Calculated properties

At the HSE06 hybrid DFT level, Be on In's site in bixbyite In2O3 (Ia-3) (charge +1, spin 1, on the In site with 6 O at a mean 2.19 Å, about C1 symmetry, nucleus: In with 6 O at 2.14 to 2.32 Å, 2.24 Å from the atom with the most spin) (remark: a lower, rearranged state exists; the isotropic part lacks core polarization) shows an isotropic part of the ¹¹⁵In hyperfine interaction of -37.8 MHz and an axial hyperfine parameter b for indium-115 (with A∥ = a + 2b) of -1.03 MHz.
According to r²SCAN on HSE06 geometries, an In-on-P antisite defect in zinc-blende InP (charge +3, spin 1/2, about Cs symmetry, nucleus: In with 3 P at 2.49 to 2.56 Å and 1 In at 2.87 Å, 2.87 Å from the atom with the most spin, mean of 2 alike) (remark: this charge is never the stable one; the isotropic part lacks core polarization; in a test radical the isotropic part was over 25% off the all-electron value) has an isotropic part of the ¹¹⁵In hyperfine interaction of 166 MHz and an axial hyperfine parameter b for indium-115 (with A∥ = a + 2b) of 68.6 MHz.
According to r²SCAN on HSE06 geometries, an In atom occupying a Zr lattice site in monoclinic ZrO$_2$ (charge 0, spin 1/2, about C1 symmetry, nucleus: In with 6 O at 2.10 to 2.36 Å, part of the defect, 2.5 Å from the atom with the most spin) (remark: a lower, rearranged state exists; the isotropic part lacks core polarization) has an isotropic part of the ¹¹⁵In hyperfine interaction of -122 MHz and an axial hyperfine parameter b for indium-115 (with A∥ = a + 2b) of 2.07 MHz.
At the DD-PBE0 on HSE06 geometries level, the complex formed by a vacancy on the In sublattice and a W atom occupying an In lattice site in monoclinic InGaZnO$_4$ (#10) (Ga and Zn ordered in rows, charge -1, spin 1/2, on the In site with 6 O at a mean 2.19 Å and the In site with 6 O at a mean 2.19 Å, about C1 symmetry, nucleus: In with 6 O at 2.15 to 2.25 Å, 3.35 Å from the atom with the most spin) (remark: sensitive to the k-mesh; the isotropic part lacks core polarization) shows an isotropic part of the ¹¹⁵In hyperfine interaction of 376 MHz and an axial hyperfine parameter b for indium-115 (with A∥ = a + 2b) of 4.52 MHz.